According to r²SCAN+rVV10//rev-vdW-DF2, O₂ on acac-precovered Ru(0001) (2.5 acac/nm²) (1.59 nm² cell, acac: acetylacetonate) (remark: the same calculation in rev-vdW-DF2 missed its lab check on clean surfaces; an adsorbed state may be short-lived) has an energy of adsorption (negative = exothermic) of -2.65 eV. At the ωB97M-V//r²SCAN+rVV10 level, AlCl₃ on the GaN(0001) surface with 3/4 ML NH₂ and 1/4 ML NH₃ on the top Ga atoms (associative (non-dissociative) adsorption at 0.95 nm⁻²) (remark: not checked against measurements; the slab has an unscreened polarization field; counts from the monomer, though the vapour can be largely dimers) shows an adsorption energy, defined as E(adsorbate/surface) − E(surface) − E(free adsorbate) of -1.88 eV. At the rev-vdW-DF2 level, TMCS on bare Ti(0001) (associative (non-dissociative) adsorption at 0.84 nm⁻²) (remark: the same calculation in r2SCAN+rVV10 missed its lab check; the program warned about an electronic state; at best metastable, as a reacted form is lower in r2SCAN+rVV10) shows an adsorption energy, defined as E(adsorbate/surface) − E(surface) − E(free adsorbate) of -0.85 eV. According to r²SCAN+rVV10, SiMe4 adsorbed on bare Ni(111) (associative (non-dissociative) adsorption at 1.20 nm⁻²) (remark: this method missed its lab check) has an adsorption energy, defined as E(adsorbate/surface) − E(surface) − E(free adsorbate) of -0.52 eV. At the r²SCAN+rVV10 level, adsorbed O₂ on a bare monoclinic ZrO₂ (-111) surface (associative (non-dissociative) adsorption at 0.75 nm⁻²) (remark: not checked against measurements) shows an adsorption energy, defined as E(adsorbate/surface) − E(surface) − E(free adsorbate) of -0.28 eV. According to r²SCAN+rVV10//rev-vdW-DF2, NO on δ-Ni₂Si(100), Ni-terminated, in the b < a < c axis setting (remark: the same calculation in rev-vdW-DF2 missed its lab check) has an energy of adsorption (negative = exothermic) of -2.19 eV and an E_form (ref. NH₃(g), H₂O(g), H₂(g)) of 2.27 eV. At the HSE06-D3//r²SCAN+rVV10 level, tBuNHNH2 adsorbed on α-cristobalite SiO2(101) with 4.9 single silanols per nm² (associative (non-dissociative) adsorption at 0.61 nm⁻²) (remark: the same calculation in r2SCAN+rVV10 missed its lab check) shows an adsorption energy, defined as E(adsorbate/surface) − E(surface) − E(free adsorbate) of -1.03 eV. At the r²SCAN+rVV10//rev-vdW-DF2 level, CH₃F on the Si-terminated C49-TiSi₂(021) surface (a < c < b) (remark: the same calculation in rev-vdW-DF2 missed its lab check) shows an energy of adsorption (negative = exothermic) of -0.20 eV and an E_form (ref. CH₄(g), HF(g), H₂(g)) of 1.00 eV. According to HSE06-D3//r²SCAN+rVV10, ClF3 adsorbed on bare monoclinic HfO2(-111) (coverage 0.76 per nm², intact) (remark: not checked against measurements; at best metastable, as a reacted form is lower in r2SCAN+rVV10) has an adsorption energy, defined as E(adsorbate/surface) − E(surface) − E(free adsorbate) of -1.47 eV. According to RPBE//rev-vdW-DF2, Si₂H₆(ads) on NiSi(111) (Ni/Si-terminated, precovered with Cp at 1.9 × 10¹⁴ cm⁻²) (1.54 nm² surface supercell) (remark: the same calculation in rev-vdW-DF2 missed its lab check on clean surfaces) has an energy of adsorption (negative = exothermic) of 0.24 eV. At the r²SCAN+rVV10 level, CH₃I adsorbate on the clean (111) surface of copper (associative (non-dissociative) adsorption at 1.14 nm⁻²) (remark: this method missed its lab check) shows an adsorption energy, defined as E(adsorbate/surface) − E(surface) − E(free adsorbate) of -0.74 eV. At the rev-vdW-DF2//r²SCAN+rVV10 level, SiMe3Cl adsorbed on hydroxylated wurtzite ZnO(10-10), with 3.0 terminal OH, 3.0 bridging OH and 3.0 H2O per nm² (associative (non-dissociative) adsorption at 0.75 nm⁻²) (remark: not checked against measurements; at best metastable, as a reacted form is lower in r2SCAN+rVV10) shows an adsorption energy, defined as E(adsorbate/surface) − E(surface) − E(free adsorbate) of -0.43 eV. At the HSE06-D3//r²SCAN+rVV10 level, SiHMe3 adsorbed on amorphous Si3N4 with 4.3 NH2 and 4.3 NH per nm² (associative (non-dissociative) adsorption at 0.86 nm⁻²) (remark: not checked against measurements; one small patch, and a learned potential made the glass; the surface is metastable, as it has a lower form; at best metastable, as a reacted form is lower in r2SCAN+rVV10) shows an adsorption energy, defined as E(adsorbate/surface) − E(surface) − E(free adsorbate) of -0.56 eV. According to HSE06-D3//r²SCAN+rVV10, trisilylamine adsorbed on bare rutile SnO2(110) (associative (non-dissociative) adsorption at 0.78 nm⁻²) (remark: not checked against measurements; depends on the slab's thickness; at best metastable, as a reacted form is lower in r2SCAN+rVV10) has an adsorption energy, defined as E(adsorbate/surface) − E(surface) − E(free adsorbate) of -1.97 eV. According to rev-vdW-DF2, atomic fluorine adsorbed on iridium (211) with CO preadsorbed at 7.3 per nm² (1.09 nm² surface supercell) (remark: this method missed its lab check on clean surfaces; the layer rearranges into a lower form than its reference) has an energy of adsorption (negative = exothermic) of -3.84 eV and a ΔE_ads relative to the clean surface (positive = weaker adsorption) of 0.42 eV. At the r²SCAN+rVV10 level, MgCp2 adsorbed on a free monolayer of MoS2, with one top S in 16 missing (coverage 0.72 per nm², intact) (remark: not checked against measurements) shows an adsorption energy, defined as E(adsorbate/surface) − E(surface) − E(free adsorbate) of -0.55 eV.